DFT (r2SCAN) predicts that MoAl3 [Immm] (spin-unpolarized) has a density of 4.93 g/cm³, a cohesive energy of 4.39 eV/atom and a states at Fermi level of 0.822 per eV per atom.